Computed values

r2SCAN+rVV10 gives Ruddlesden–Popper Zr2Ba3O7 a density ρ of 6.14 g/cm³, an energy above the convex hull of competing phases of -1 meV per atom and a cohesive energy per atom of 6.76 eV atom⁻¹.
r²SCAN gives InCdZr2 (P4/mmm) a density ρ of 7.85 g/cm³, an energy above the convex hull of competing phases of -3 meV per atom, a cohesive energy per atom of 4.01 eV atom⁻¹ and a total density of states (TDOS) at EF of 0.81 per eV per atom.
r2SCAN+rVV10 predicts that B (Pnnm) has a density ρ of 2.58 g/cm³, an energy above the convex hull of competing phases of 26 meV per atom and a cohesive energy per atom of 6.28 eV atom⁻¹. Measurements on it find a density of 2.52 g/cm³ (γ (orthorhombic)). Measurements on B (phase not stated) find a cohesive energy of 560 kJ/mol (sublimation enthalpy).
r²SCAN predicts that InCu2Sc6 (Immm) has a density ρ of 4.45 g/cm³, an energy above the convex hull of competing phases of 33 meV per atom, a cohesive energy per atom of 4.08 eV atom⁻¹ and a total density of states (TDOS) at EF of 0.65 per eV per atom.
r²SCAN predicts that WBe4Cd3Sn8P16 (I-4) has a density ρ of 4.65 g/cm³, an energy above the convex hull of competing phases of 114 meV per atom, a cohesive energy per atom of 3.48 eV atom⁻¹ and a total density of states (TDOS) at EF of 0.05 per eV per atom.
r²SCAN gives foordite (Nb2SnO6) a density ρ of 5.67 g/cm³, an energy above the convex hull of competing phases of -31 meV per atom and a cohesive energy per atom of 6.25 eV atom⁻¹.
r2SCAN+rVV10 gives Sn3InY2 (Cmmm) a density ρ of 7.05 g/cm³, an energy above the convex hull of competing phases of 18 meV per atom, a cohesive energy per atom of 4.28 eV atom⁻¹ and a total density of states (TDOS) at EF of 0.41 per eV per atom.
r²SCAN gives AsS2 (C2/m) a density ρ of 3.34 g/cm³, an energy above the convex hull of competing phases of 75 meV per atom and a cohesive energy per atom of 2.97 eV atom⁻¹.
r2SCAN+rVV10 predicts that Mg2CdSe3 (Cc) has a density ρ of 4.12 g/cm³, an energy above the convex hull of competing phases of 17 meV per atom and a cohesive energy per atom of 3.39 eV atom⁻¹.
r²SCAN predicts that V20RuSi4C7 (Cmm2) has a density ρ of 6.16 g/cm³, an energy above the convex hull of competing phases of 148 meV per atom, a cohesive energy per atom of 5.84 eV atom⁻¹ and a total density of states (TDOS) at EF of 0.50 per eV per atom.
r²SCAN predicts that BeFe2Si (I4/mmm) has a density ρ of 6.24 g/cm³, an energy above the convex hull of competing phases of 73 meV per atom, a cohesive energy per atom of 4.62 eV atom⁻¹ and a total density of states (TDOS) at EF of 0.54 per eV per atom.
r2SCAN0 predicts that Ba7Sr8PdO32 (P1) has a density ρ of 5.15 g/cm³ and an energy above the convex hull of competing phases of 58 meV per atom.
r2SCAN+U gives ludwigite-type Ni2AlO5B a density ρ of 4.87 g/cm³ and an energy above the convex hull of competing phases of -24 meV per atom. Experimentally, it has a density of 4.65 g/cm³ (X-ray density, X-ray diffraction).
r2SCAN+U gives NiTb2BaO5 (Immm) a density ρ of 7.93 g/cm³ and an energy above the convex hull of competing phases of 3 meV per atom.
GGA-PBEsol predicts that O'3-NaNiO2 (C2/m) has a density ρ of 4.82 g/cm³ and an energy above the convex hull of competing phases of 13 meV per atom. In experiments on it, the density is 4.72 g/cm³ (monoclinic low-temperature form).
r2SCAN+rVV10 predicts that GeS2 (P21/c) has a density ρ of 3.13 g/cm³, an energy above the convex hull of competing phases of 11 meV per atom and a cohesive energy per atom of 3.79 eV atom⁻¹. In experiments on GeS2 (orthorhombic, Fdd2), the density is 2.942 g/cm³ (287 K). In experiments on GeS2 (phase not stated), the cohesive energy is 3.63 eV per atom (heats of formation).
r2SCAN+U predicts that WMnLaRbO6 (P21) has a density ρ of 6.96 g/cm³.
r²SCAN predicts that Th7Co3 (P63mc) has a density ρ of 11.84 g/cm³, an energy above the convex hull of competing phases of -10 meV per atom, a cohesive energy per atom of 5.72 eV atom⁻¹ and a total density of states (TDOS) at EF of 1.11 per eV per atom.
r²SCAN gives BeIr2Si (Fm-3m) a density ρ of 14.80 g/cm³, a cohesive energy per atom of 6.36 eV atom⁻¹ and a total density of states (TDOS) at EF of 0.267 per eV per atom.
r2SCAN+rVV10 predicts that AuErSrSe3 (Cmcm) has a density ρ of 7.74 g/cm³ and an energy above the convex hull of competing phases of 58 meV per atom.
r2SCAN+rVV10 gives Sc3GeSe2 (C2/m) a density ρ of 4.94 g/cm³, an energy above the convex hull of competing phases of -19 meV per atom, a cohesive energy per atom of 5.31 eV atom⁻¹ and a total density of states (TDOS) at EF of 0.31 per eV per atom.
r²SCAN predicts that Sc6ZnS4 (Cmcm) has a density ρ of 3.71 g/cm³, an energy above the convex hull of competing phases of -9 meV per atom, a cohesive energy per atom of 5.04 eV atom⁻¹ and a total density of states (TDOS) at EF of 0.59 per eV per atom.
r²SCAN gives Bi2S6O21 (P-1) a density ρ of 4.01 g/cm³, an energy above the convex hull of competing phases of -37 meV per atom and a cohesive energy per atom of 4.19 eV atom⁻¹.
r²SCAN gives In5Cd7 (C2/m) a density ρ of 7.66 g/cm³, a cohesive energy per atom of 1.59 eV atom⁻¹ and a total density of states (TDOS) at EF of 0.35 per eV per atom.
r2SCAN+rVV10 predicts that Sc2AlSi (Amm2) has a density ρ of 3.09 g/cm³, an energy above the convex hull of competing phases of 59 meV per atom, a cohesive energy per atom of 4.91 eV atom⁻¹ and a total density of states (TDOS) at EF of 0.58 per eV per atom.
r²SCAN gives GaV3C2 (P63/mmc) a density ρ of 6.31 g/cm³, an energy above the convex hull of competing phases of -2 meV per atom, a cohesive energy per atom of 5.95 eV atom⁻¹ and a total density of states (TDOS) at EF of 0.57 per eV per atom.
r²SCAN predicts that AlGaZnO4 (Cmcm) has a density ρ of 5.25 g/cm³, an energy above the convex hull of competing phases of 145 meV per atom and a cohesive energy per atom of 5.06 eV atom⁻¹.
r²SCAN predicts that Rh5Sc2Si (Pbam) has a density ρ of 9.06 g/cm³, an energy above the convex hull of competing phases of -34 meV per atom, a cohesive energy per atom of 5.92 eV atom⁻¹ and a total density of states (TDOS) at EF of 0.51 per eV per atom.
r²SCAN predicts that GaPd11La28 (Cm) has a density ρ of 6.88 g/cm³, an energy above the convex hull of competing phases of 4 meV per atom, a cohesive energy per atom of 4.47 eV atom⁻¹ and a total density of states (TDOS) at EF of 1.05 per eV per atom.
r2SCAN+rVV10 gives Sc2GeTe4 (R-3m) a density ρ of 5.49 g/cm³, an energy above the convex hull of competing phases of 76 meV per atom and a cohesive energy per atom of 4.19 eV atom⁻¹.
r²SCAN predicts that Au12Cu6Li (R-3) has a density ρ of 15.49 g/cm³, an energy above the convex hull of competing phases of 24 meV per atom, a cohesive energy per atom of 3.57 eV atom⁻¹ and a total density of states (TDOS) at EF of 0.26 per eV per atom.
r2SCAN+rVV10 predicts that orthorhombic MgLiN has a density ρ of 2.44 g/cm³, an energy above the convex hull of competing phases of -63 meV per atom and a cohesive energy per atom of 3.55 eV atom⁻¹. When MgLiN (antifluorite type) is measured, the density is 2.41 g/cm³.